Calculated properties

CsAu(IO3)4 [C2, #5] | r2SCAN shifted to the HSE06 gap | refractive index at 589 nm (along b) 1.94 | refractive index at 589 nm (at 7° from a) 2.08 | refractive index at 589 nm (nearly perpendicular to the ab plane) 2.17